{"formula": "fluorite-type BaCl₂", "xc": "r²SCAN, of the electrons alone, at long wavelengths", "real part of the refractive index": 1.665, "birefringence": 0.000, "experiment": "BaCl2 (monoclinic): refractive index = 1.7361 (single value)"}
{"formula": "Lu₆WO₁₂", "sg": "R3̄, No. 148", "xc": "r²SCAN, of the electrons alone, at long wavelengths", "real part of the refractive index": 2.096, "birefringence": 0.045}
{"formula": "Sr7CaSi4S16", "sg": "P1", "xc": "r²SCAN, of the electrons alone, at long wavelengths", "real part of the refractive index": 2.089, "birefringence": 0.009}
{"formula": "SrCa3Sb2O", "sg": "Imm2", "xc": "r²SCAN, of the electrons alone, at long wavelengths", "real part of the refractive index": 2.752, "birefringence": 0.077}
{"formula": "orthorhombic CaTiO₃", "xc": "r²SCAN, of the electrons alone, at long wavelengths", "real part of the refractive index": 2.375, "birefringence": 0.014, "experiment": "refractive index = 2.38 (perovskite, orthorhombic, at 589 nm), size of the birefringence = 0.002 (perovskite, orthorhombic, single crystal, at 589 nm)"}
{"formula": "RbPd₂Se₃", "sg": "R3̄m, No. 166", "xc": "r²SCAN, of the electrons alone", "real part of the refractive index": 3.218, "birefringence": 1.418}
{"formula": "BaCaGe", "sg": "Pnma, No. 62", "xc": "r²SCAN, of the electrons alone, at long wavelengths", "real part of the refractive index": 3.780, "birefringence": 0.148}
{"formula": "orthorhombic K₂SO₄", "xc": "r²SCAN, of the electrons alone, at long wavelengths", "real part of the refractive index": 1.510, "birefringence": 0.006, "experiment": "refractive index = 1.494 (arcanite, at 589 nm), size of the birefringence = 0.004"}